Within PBEsol on HSE06 geometries, a Rh substitutional on In (RhIn) in bixbyite In₂O₃ (charge +1, spin 1/2, on the In site with 6 O at a mean 2.18 Å, about Ci symmetry, nucleus: In with 6 O at 2.13 to 2.24 Å, 3.34 Å from the atom with the most spin, mean of 2 alike) (remark: the isotropic part lacks core polarization) is found to have an isotropic part of the ¹¹⁵In hyperfine interaction of -25.2 MHz and an axial hyperfine parameter b for indium-115 (with A∥ = a + 2b) of 0.28 MHz.